Simulation summary

orthorhombic Cl1 Fe1 O1 in Pmmn by r2SCAN+D3 -> calculated Eg^dir 1.39 eV
In2BP3O12 in P63/m by r2SCAN meta-GGA -> energy required to separate the solid into free neutral atoms 5.39 eV per atom